First-principles data

With phonons at Γ and the response to a field (r²SCAN+rVV10), we obtain for GaS$_{3}$Sc (space group #36) a static permittivity entered in the AMSET transport calculation of 11.2 and a polar phonon effective energy ħω_eff of 45 meV. Calculations on MoNZr (space group #129) with DFT-r2SCAN yield a room-temperature resistivity of 19 μΩ cm. Calculations on FeCo2 (space group P4/mmm) with DFT-r2SCAN yield a crystal density of 8.54 g/cm^3, a formation energy ΔE$_{cp}$ relative to the most competing phases of 13 meV/atom, a cohesive energy E$_{c}$ of 4.84 eV/atom and a DOS at the Fermi level of 0.72 per eV per atom. With r²SCAN+rVV10, we obtain for monoclinic silicon pyrophosphate (space group #14) a shear modulus of 79 GPa and a Young's modulus of 172 GPa. Calculations on AgInZr$_{6}$ (space group #225) with DFT-r2SCAN yield a total magnetic moment per atom of 0.0 μ_B/atom. With DFT-r2SCAN, we obtain for CuSe2 (space group Pa-3) an electrical resistivity due to phonon scattering at 300 K in the direction of highest conductivity, calculated with r²SCAN of 53.44 μΩ cm, a r2SCAN electrical resistivity anisotropy ratio (max/min) of 1.00, a r2SCAN electron-phonon resistivity at 77 K in the Ziman approximation of 10.52 μΩ cm, a phonon-limited temperature coefficient of resistivity α (r2SCAN, 300 K) of 0.348 % per K, a Drude momentum relaxation time at T = 300 K calculated with r²SCAN of 6.4 fs and a plasma energy ħω_p (r2SCAN) of 3.80 eV. In experiments on CuSe2 (phase not stated), the plasma energy is 5.4 eV (approximate, free-carrier part with interband transitions removed, reflectivity Drude-oscillator fit). Calculations on La3BiO6 (space group Ia-3) with DFT-r2SCAN yield an average volume per atom of 18 Å^3/atom. With DFT-r2SCAN, we obtain for EuPaS4 (space group I41/amd) a total magnetic moment per atom of 0.0 μ_B/atom. Calculations on Ba$_{4}$Nb$_{2}$O$_{9}$ (space group #150) with DFT-HSE06 yield a calculated E$_{g}$ of 5.2 eV. Calculations on AsBiCa$_{2}$O$_{6}$ (space group #36) with r²SCAN with independent particles and HSE06's gap yield an Abbe number of 33.5, a spread in the absorption edge across light polarizations of 0.92 eV, an IPA optical dielectric constant of 3.53, a theoretical maximum solar cell efficiency for a film 500 nm thick of 0.0 % and an absorption coefficient at 589 nm of 0.00 per μm. With PBEsol, from the optical spectrum, we obtain for La5Sn2Bi2 (space group Cmce) (wavelength: 633, thickness: 10) a plasma frequency ω$_{p}$ of the free electrons of 1.65 eV. Calculations on Ag$_{8}$Pt (space group #139) with the Boltzmann equation for a metal (r²SCAN, scaled by Ziman's formula, with PBEsol's spin-orbit correction) yield a phonon-limited electrical resistivity at 77 K from the Ziman formula of 0.66 μΩ cm.